First-principles data

## CTa2 (P-3m1, no. 164), vacancy-mediated Ca diffusion, occupying the Ta lattice site, associated with a missing Ta atom
r2SCAN meta-GGA results
magnetic moment of Ca at the transition state: 0 Bohr magnetons
V_rel (saddle point): 4.0 Å^3
d_min(Ca-C) at the TS: 2.37 Å
d_min(Ca-Ta) at the TS: 2.88 Å

## Al3Ru2 (I4/mmm, no. 139), vacancy-mediated Ca diffusion, occupying the Ru lattice site, associated with a missing Ru atom
r2SCAN meta-GGA results
magnetic moment of the calcium atom in the minimum-energy configuration: 0 Bohr magnetons
ground-state relaxation volume: 12.4 Å^3
shortest Ca–Al interatomic distance in the most stable configuration: 2.64 Å
shortest Ca–Ru interatomic distance in the most stable configuration: 3.40 Å